Simulation summary

At the a learned potential, which relaxed it where DFT didn't level, orthorhombic NaLiP2O6 (space group C222, No. 21) shows a MLIP-relaxed volume of 13.30 Å³/atom, an E_form (relaxed and evaluated with an ML potential) of -2.482 eV/atom and a ΔE_hull from MLFF-only structural relaxation of 79 meV/atom.
According to the learned potential PET-MAD, at its own relaxed structure and not DFT's, LiBeH3 (space group P213) has a MLIP-relaxed volume of 8.63 Å³/atom, an E_form (relaxed and evaluated with an ML potential) of -0.130 eV/atom and a ΔE_hull from MLFF-only structural relaxation of 149 meV/atom.